Simulation summary

Q: What does vdW-DF-cx give for Ta3Nb3GaPt [R3, no. 146] (1 + 1 superlattice)?
A: The D(E) averaged from about 0.4 eV below to about 0.4 eV above EF is 1.142 states/eV per atom.